GFN1-xTB (tight binding) predicts that neutral W_Mo in a sheet of WMo₂S₆ (36-atom cell) has a theoretical largest energy gap near the Fermi level of 1.453 eV and a theoretical HOMO-LUMO energy gap ΔE_HL of 1.453 eV.
DFT-PBEsol predicts that a neutral C vacancy (site 1 of 4) in MoSi3C4 [P3m1] (32-atom cell) (remark: doubtful: the average over energy may be far from the value at the Fermi level itself, and can even change the other way) has a DOS within ~0.4 eV of E_F of 0.337 states/eV per atom.
DFT (LDA) gives the (10-11) surface of alpha-MoB2 [P6/mmm] (6.1 Å film) (remark: doubtful: it includes the strain energy of another functional's geometry) a surface energy per unit area of 1.70 J m-2.
DFT (LDA) gives the (112̄0) surface plane of hcp Al [No. 194] (9.9 Å film) a DOS within ~0.2 eV of E_F of 0.474 states/eV per atom.
DFT-r2SCAN predicts that TaS4 [P4/mcc] has a formation energy from the elements of -0.63 eV atom⁻¹.
PET-OMat-S (machine-learned potential) gives rock-salt TaC [No. 225] a formation energy from the elements of -0.64 eV atom⁻¹. Measurements on it find a formation enthalpy of -144.1 kJ/mol (298 K).
DFT-PBE gives neutral V_Se (site 1 of 3) in Cd₈S₄Se₃Te [No. 6] (32-atom cell, from the pure elements) a formation enthalpy of 2.80 eV.
B3LYP gives BaSrSnPbO₆ [No. 216] a theoretical energy gap of 1.48 eV.
DFT (LDA) gives the (001) surface plane of AuAl [No. 62] (12.5 Å film) a DOS within ~0.2 eV of E_F of 0.328 states/eV per atom.
DFT-r2SCAN predicts that Tl_Sn (3-fold site) in Sn₂GeSeTe₂ [No. 156] (1 in 8) has a unit cell dimension a of 4.287 Å, a lattice constant c of 11.25 Å, an avg. dopant–NN distance (3 neighbors) of 3.091 Å and an atomic volume change ΔΩ/Ω_0 of 0.267 %.
DFT-PBE gives the (112̄0) surface plane of AlV [No. 187] (8.2 Å film) a vacuum work function of 3.96 eV.
DFT (LDA) gives a free-standing 2D crystal of CdI2-type PtSe₂ (1 layer) an E_vac − E_VBM of 5.88 eV.
DFT-r2SCAN gives neutral V_Ru in B2 RuAl [No. 221] (32-atom cell, Al-rich) a formation enthalpy of 0.24 eV.
DFT-PBE gives the (112̄0) surface plane of InAlSb₂ [No. 160] (6.8 Å film) an E_vac − E_VBM of 4.77 eV.
r²SCAN+rVV10 gives a free-standing 2D crystal of HfTe₂ a DOS within ~0.4 eV of E_F of 0.153 states/eV per atom.
DFT-PBEsol predicts that the (001) surface plane of rutile VO₂ (5.6 Å film) has a DOS within ~0.2 eV of E_F of 0.491 states/eV per atom, a spin polarization ratio near the Fermi energy of 93.25 % and a max. atomic spin moment m_s of 0.809 Bohr magnetons.
AM05 predicts that L12 Fe₃Ni has a DOS within ~0.2 eV of E_F of 1.426 states/eV per atom, a mean Fermi speed of 2.495 10⁵ m/s, a spin polarization ratio near the Fermi energy of -9.43 % and a max. atomic spin moment m_s of 2.177 Bohr magnetons.
DFT-PBE predicts that a sheet of SnPtS4 [P2/m] (1 layer) (remark: doubtful: it includes the strain energy of another functional's geometry) has a formation energy from the elements of -0.40 eV atom⁻¹.
DFT (LDA) predicts that a free-standing 2D crystal of SnBiSbTe₄ [No. 160] (1 layer) has a theoretical energy gap of 0.72 eV.
DFT (LDA) gives neutral Liᵢ in PbSnSe₂ [No. 166] (28-atom cell) a largest host-atom relaxation distance of 0.270 Å.
r²SCAN+D4 predicts that Sb₂S₃ [No. 62] (remark: doubtful: it includes the strain energy of another functional's geometry) has a formation energy from the elements of -0.36 eV atom⁻¹. As measured, it has a formation enthalpy of -36 kcal/mol (298 K).
DFT (LDA) gives the (001) surface of Sr2CuO4 [I4/mmm] (12.1 Å film) a mean nearest-neighbour (NN) spacing of 2.056 Å, a geometric slab thickness excluding atomic radii of 9.795 Å and a shortest nearest-neighbor distance of 1.886 Å.
PBE+D3 gives Ag₃HgLi₁₂ [No. 221] a DOS within ~0.4 eV of E_F of 0.382 states/eV per atom.
SevenNet-0 (machine-learned potential) gives the (010) surface plane of Sb₄Te₅Se [No. 8] (4.2 Å film) a surface energy per unit area of 0.11 J m-2.